Calculated properties

formula  system  theory  remark  result
Ge on W's site in amorphous W39Si23N38  mean over sites  RPBE on r2SCAN geometries  not checked against measurements; a learned potential made the glass  E_sub (vs. bulk Ge and bulk W) 0.74 eV
substitutional P at the Si site 5.4 Å below the Sc-terminated ScSi(010) surface  in the c < a < b setting  RPBE on rescaled rev-vdW-DF2 geometries  the same calculation in rev-vdW-DF2 missed its lab check on pure metals; run without spin, though it may be magnetic  E_form(P_Si) with respect to PH3(g) − 3/2 H2(g) and solid Si -0.39 eV
Sb in place of one Al atom 2.1 Å below the Al/Ru-terminated RuAl(110) surface  -  r2SCAN+rVV10 on rescaled rev-vdW-DF2 geometries  the same calculation in rev-vdW-DF2 missed its lab check on pure metals; the slab may have a lower magnetic state  E_form(Sb_Al) with respect to SbH3(g) − 3/2 H2(g) and solid Al -0.30 eV; seg. energy (ref. like site at depth 4.2 Å, negative favors this site) 0.05 eV
Sc_Si defect in the first atomic layer of Si-terminated t-MoSi2(112)  -  rev-vdW-DF2  this method missed its lab check on pure metals  Sc_Si defect formation energy with chemical potentials from solid Sc and solid Si -1.02 eV; seg. energy (ref. like site at depth 4.4 Å, negative favors this site) -1.80 eV
Mg substituted at the Mo position in non-crystalline Mo2C  averaged over sites  PBEsol on r2SCAN geometries  not checked against measurements; a learned potential made the glass  E_sub (vs. bulk Mg and bulk Mo) 0.84 eV
Re substituted at the W position in non-crystalline W64B20N16  averaged over sites  DFT (r2SCAN)  not checked against measurements; a learned potential made the glass  E_sub (vs. bulk Re and bulk W) -0.11 eV
Rh in place of one Ta atom 3.3 Å below the N-terminated ε-TaN(10-11) surface  -  r2SCAN+rVV10 on rescaled rev-vdW-DF2 geometries  the same calculation in rev-vdW-DF2 missed its lab check on pure metals  Rh_Ta defect formation energy with chemical potentials from solid Rh and solid Ta 3.27 eV
Ti substituting for one Si atom at a depth of 5.0 Å in Si/Ti-terminated TiSi(210)  axes b < c < a  BEEF-vdW on rescaled rev-vdW-DF2 geometries  the same calculation in rev-vdW-DF2 missed its lab check on pure metals  Ti_Si defect formation energy with chemical potentials from solid Ti and solid Si 2.66 eV
substitutional Sc at the Ni site 1.4 Å below the Al-terminated NiAl(100) surface  -  RPBE on rescaled rev-vdW-DF2 geometries  the same calculation in rev-vdW-DF2 missed its lab check on pure metals; the clean slab may be magnetic; metastable, as a structure with a displaced host atom lies lower  E_f(Sc_Ni) vs. solid Sc and FM bulk Ni 1.29 eV
Nb_Si defect 4.2 Å beneath the Si-terminated MnP-type RhSi(011) surface  crystal axes b, a, c in order of increasing length  BEEF-vdW on rescaled rev-vdW-DF2 geometries  the same calculation in rev-vdW-DF2 missed its lab check on pure metals; a whole plane shifted sideways, so it may depend on the slab's size  Nb_Si defect formation energy with chemical potentials from solid Nb and solid Si 2.28 eV
substitutional H at a top-layer Si site of Ni/Si-terminated NiSi(010)  b<a<c, H to one side of the vacancy, vacancy creation included  r2SCAN+rVV10 on rescaled rev-vdW-DF2 geometries  the same calculation in rev-vdW-DF2 missed its lab check on pure metals  defect formation energy of substitutional H at Si site, referenced to gaseous ½ H2 and elemental solid Si 0.50 eV; seg. energy (ref. like site at depth 5.0 Å, negative favors this site) -1.01 eV
Sn in place of one Si atom 4.6 Å below the Si/Ti-terminated C54-TiSi2(131) surface  axes a < b < c  r2SCAN+rVV10 on rescaled rev-vdW-DF2 geometries  the same calculation in rev-vdW-DF2 missed its lab check on pure metals  E_f(Sn_Si) with μ_Sn from solid α-Sn and μ_Si from solid Si 1.35 eV